First-principles data

At the rev-vdW-DF2 level, LuHS2 (space group Cmc21) shows a magnetic moment per atom of 0.00 Bohr magnetons per atom.
According to r2SCAN+U+V, Ag3 F6 Ni1 (space group P2_1/c) (element: Ni) has a mean Hubbard parameter U from r2SCAN linear-response calculations of 6.62 eV and an average intersite interaction V with the ligands from r2SCAN linear-response theory of 1.08 eV.